First-principles data

compound; symmetry; method; computed widest gap near the Fermi level [eV]; computed gap between filled and empty levels [eV]
Al6As5Sb; Pm; r2SCAN0; 2.446; 2.446